Within r²SCAN+rVV10, 2H-NbS2 (space group P63/mmc) is found to have a formation energy per atom of -1.23 eV per atom. Experimentally, NbS2 (phase not stated) has a formation enthalpy of -356 kJ/mol (298.15 K).
Within r2SCAN, Ti2MnO4 (space group Pnnm) is found to have a formation energy per atom of -2.83 eV per atom.
Vac_O^0 in BaHfB2O6 (space group R-3c) (in the oxygen-rich limit) was studied in r2SCAN, where its formation energy E_f equals 6.56 eV.
Within RPBE, GaAl3P4 (space group P-43m) is found to have a hydrogen adsorption energy calculated with the RPBE functional of 0.42 eV.